First-principles data

- Sr₃Mo₂O₇ [C2/c, #15]: r2SCAN+U net spin moment 0.0 μ_B/atom
- Ga₇C [P-1, #2]: DFT (r2SCAN) net spin moment 0.0 μ_B/atom
- CsInTe₂ [C2/c, #15]: r2SCAN+rVV10 net spin moment 0.0 μ_B/atom
- AgPtSe2 [R3m]: r2SCAN+rVV10 net spin moment 0.0 μ_B/atom
- MgSb₂SiTe₆ [Pnma, #62]: r2SCAN+rVV10 net spin moment 0.0 μ_B/atom
- ZnGa2GeAs4 [I-42m]: DFT (r2SCAN) net spin moment 0.0 μ_B/atom
- LiLaCdTeO6 [R3]: r2SCAN+rVV10 net spin moment 0.0 μ_B/atom
- Cu₃NiO₄ [P4/mmm, #123]: r2SCAN+U net spin moment 0.0 μ_B/atom
- LiMg₂CoFeS₅ [P3m1, #156]: DFT (r2SCAN) net spin moment 0.0 μ_B/atom
- beta-NaN₃: DFT (r2SCAN) net spin moment 0.0 μ_B/atom
- Bi₂PN [Cmc2₁, #36]: r2SCAN+rVV10 net spin moment 0.0 μ_B/atom
- Sr₆Ti₉ReO₂₆ [P-3m1, #164]: r2SCAN+U net spin moment 0.0 μ_B/atom
- Zr₂SiN₄ [P2₁/c, #14]: DFT (r2SCAN) net spin moment 0.0 μ_B/atom
- SrNiAlSi₂ [R-3m, #166]: DFT (r2SCAN) net spin moment 0.0 μ_B/atom
- CaB₂C₂ [P4/mbm, #127]: r2SCAN+rVV10 net spin moment 0.0 μ_B/atom
- NbWS₄ [Pmma, #51]: r2SCAN+rVV10 net spin moment 0.0 μ_B/atom
- MnPt₂AsF₃ [P-1, #2]: r2SCAN+rVV10 net spin moment 0.0 μ_B/atom
- YCuS₂ [Pnma, #62]: DFT (r2SCAN) net spin moment 0.0 μ_B/atom
- NbV₄Ga₃ [Cmmm, #65]: DFT (r2SCAN) net spin moment 0.0 μ_B/atom
- LaAlSiS₅ [C2/c, #15]: r2SCAN+rVV10 net spin moment 0.0 μ_B/atom
- Cu₃VO₄ [I-42m, #121]: r2SCAN+U net spin moment 0.0 μ_B/atom
- TiTcO4 [P21/c]: r2SCAN+U net spin moment 0.0 μ_B/atom
- Re₃HSe₄ [Cmcm, #63]: r2SCAN+rVV10 net spin moment 0.0 μ_B/atom
- Zr₂GeN₄ [P2/m, #10]: DFT (r2SCAN) net spin moment 0.0 μ_B/atom
- Ag2InGe [Pmma]: DFT (r2SCAN) net spin moment 0.0 μ_B/atom
- Lu₄FeCo₃C₄ [P4₂/mmc, #131]: DFT (r2SCAN) net spin moment 0.0 μ_B/atom
- PbZn₂O₄ [Imma, #74]: DFT (r2SCAN) net spin moment 0.0 μ_B/atom
- VCu₂Au [P6₃/mmc, #194]: DFT (r2SCAN) net spin moment 0.0 μ_B/atom
- SbAs [C2/m]: r2SCAN+D4 net spin moment 0.0 μ_B/atom
- RhPd2 [P-3m1]: DFT (r2SCAN) (remark: the magnetic order is undecided) net spin moment 0.2 μ_B/atom
- WSeF₂ [P4/mbm, #127]: r2SCAN+U+rVV10 net spin moment 0.0 μ_B/atom
- Co₇Ge₂ [Im-3m, #229]: DFT (r2SCAN) net spin moment 1.3 μ_B/atom